When HCO on Rh(111) with 6.0 preadsorbed Cl atoms per nm² (cell cross-section 1.01 nm^2) is calculated with rev-vdW-DF2, the shortest bond from adsorbate C to surface Rh is 2.08 Å, the shortest bond from adsorbate O to surface Rh is 2.08 Å, the C-H bond length within the adsorbate is 1.11 Å and the C-O bond length within the adsorbate is 1.28 Å.